DFT results

AsH3 adsorbed on Si(100)-(2×1), with one OH and one H on each dimer, and every OH on the same side of the row, coverage 0.85 per nm², intact by HSE06-D3//r²SCAN+rVV10 (remark: not checked against measurements) => energy of adsorption, negative when adsorption is favorable -0.37 eV
the gas-phase protolysis Rh(CH2CHCH2)3 + HCOOH → Rh(CH2CHCH2)2(HCOO) + CH3CHCH2 by transition-state theory with Eckart tunneling on r²SCAN-D4//ωB97X-D3(BJ) (remark: the same calculation in ωB97M-V missed its lab check on rates; part of the path wasn't followed, so the barrier may be higher) => decadic logarithm of the reaction rate constant in cm³ per molecule per second at 100 °C in the high-pressure limit -20.6, decadic logarithm of the reaction rate constant in cm³ per molecule per second at 200 °C in the high-pressure limit -19.5, decadic logarithm of the reaction rate constant in cm³ per molecule per second at 300 °C in the high-pressure limit -18.7, decadic logarithm of the reaction rate constant in cm³ per molecule per second at 400 °C in the high-pressure limit -18.1